crystal & symmetry & functional & average nearest-neighbor distance at the 4-coordinate Ag site [Å] \\
\hline
C4H12AgN2O6 & C2/c & rVV10 & 2.271 \\
AgFeBr$_{2}$I$_{2}$ & C2 & hybrid DFT (HSE06) & 2.796 \\
AgSn2Sb3 & Cm & DFT (PBEsol) & 2.667 \\
silver tin arsenide (AgSnAs) & C2 & DFT (r2SCAN) & 2.641 \\